Computed values

We ran PBEsol on Si: the Si(001) surface with 6 O added, structure 3bacde and found that its energy from the start is -7.49 eV.